Computed values

| Compound | Space group | Case | Functional | HSE06 adsorption energy of CO [eV] |
|---|---|---|---|---|
| AgAlTe2 (silver aluminum ditelluride) | I-42d, tetragonal | (110) surface | the study of adsorption in HSE06 (starting from r²SCAN's structures) | -0.41 |
| magnesium zinc selenide (MgZnSe2) | Pmn21, orthorhombic | (010) surface | the study of adsorption in HSE06 (starting from r²SCAN's structures) | -0.21 |
| wurtz-stannite HgAg2GeS4 | Pmn21, orthorhombic | (010) surface, slab: large | the study of adsorption in HSE06 (starting from r²SCAN's structures) | -0.22 |
| beta-molybdenum monoboride | - | (111) surface | the study of adsorption in HSE06 (starting from r²SCAN's structures) | -1.414 |